Computed values

Crystal, Case, Method, Hirshfeld charge q(Mo) [e], Total Hirshfeld charge of the cyclopentadienyl group [e], Hirshfeld charge of the lone H atom attached to the central Mo atom [e], sum of Hirshfeld atomic charges over the CO ligand [e], Hirshfeld Nα − Nβ for the Mo atom, Hirshfeld spin population on the Cp ligand
gaseous MoCpH(CO)⁺, "doublet, cation of: carbonyl(cyclopentadienyl)hydridomolybdenum", ωB97X-D3(BJ), 0.67, 0.32, -0.07, 0.08, 0.83, 0.06